Simulation summary

AM05 gives a neutral In interstitial in In7AlSb8 [Amm2] (32-atom cell) a calculated highest occupied to lowest unoccupied eigenvalue gap of 0.000 eV. r2SCAN+SOC gives a neutral vacancy on the Hf sublattice (VHf) in Ga3Ta2Hf3 [#162] (48-atom supercell, elemental reference states) (remark: doubtful: it includes the strain energy of another functional's geometry) a defect formation energy of 4.38 eV. HSEsol gives a film with its surfaces parallel to the (110) planes of Mo4W3Nb4 (thickness: approx. 9 Å, indexing: ordered cell) a WF of 4.34 eV. PBEsol+DMFT gives a (001) film of MgRuO4 (about 10 Å thick (on the ordered crystal's own axes)) a maximum dynamically screened moment of a d shell in the paramagnetic state of 1.010 μ_B and a largest instantaneous d-shell moment m_inst of 1.889 μ_B. DFT (LDA) predicts that NaKC2(010) [#62] (slab thickness = 13.6 Å) has an EA of 1.31 eV. r2SCAN+rVV10 predicts that Mo3Ta4(100) [#12] (slab thickness = 5.1 Å) (remark: doubtful: it includes the strain energy of another functional's geometry) has a surface energy σ of 3.33 J/m2. DFT (LDA) gives Zn incorporated on the Ga sublattice (ZnGa) in GaRh2Sc4 [#166] (1 out of 4) a near-Fermi-level density of states (DOS, window half-width ≈ 0.4 eV) of 0.719 states/eV per atom. rVV10 predicts that Zn incorporated on the Hg sublattice (ZnHg) in HgCN2 [#14] (12.5% Zn substitution) has an a-axis lattice constant of 5.528 Å, a b of 7.038 Å, a lattice constant c of 6.827 Å, a mean distance between the dopant and its 2 nearest neighbours of 2.005 Å and a volumetric strain based on volume per atom of -2.671 %. DFT-HSE06 predicts that the (110) surface of Ni2Ge3O8 [C2/m] (14.6 Å film) has a surface energy σ of 1.25 J/m2. DFT-PBEsol predicts that CdNa6Ge2 [#12] has a Debye temperature ΘD from the average sound velocity of 197.4 K. DFT-HSE06 gives GaAl3Ag4S8 [#5] a mixing energy relative to AgGaS2 and AgAlS2 in the I-42d structure of 0.586 meV atom⁻¹. DFT-r2SCAN predicts that a neutral vacancy on the Ag sublattice (VAg) (site 6 of 7) in SnGaAg14 [#38] (cell size N_atoms = 32) has a mean outward displacement of first-shell atoms from the defect site of -0.038 Å and a largest atomic shift in the host crystal of 0.170 Å. r2SCAN+D3(BJ) gives Bi substituting for S (next to 1 Mo and 2 Ti) in TiMo2S3Se3 [Cm] (1 in 9) an a-axis lattice constant of 12.90 Å, a b of 3.277 Å, a lattice constant c of 9.957 Å, a mean distance between the dopant and its 3 nearest neighbours of 3.049 Å and a volumetric strain based on volume per atom of 1.918 %. DFT-HSE06 gives the (100) surface of In4GaP2As3 [C2] (14.0 Å film) an ionisation energy of 4.80 eV. vdW-DF2 predicts that Au3GeSb(010) [#2] (slab thickness = 6.2 Å) (remark: doubtful: it includes the strain energy of another functional's geometry) has a surface energy σ of 0.29 J/m2. DFT-r2SCAN gives a neutral vacancy on the Pd sublattice (VPd) in PdFeYSi2 [#119] (cell size N_atoms = 25) a near-Fermi-level density of states (DOS, window half-width ≈ 0.4 eV) of 0.511 states/eV per atom.